Calculated properties

At the DFT-r2SCAN level, a random alloy of Ir0.067B0.933As [F-43m, cubic] shows an enthalpy of formation of 0.0 eV atom⁻¹.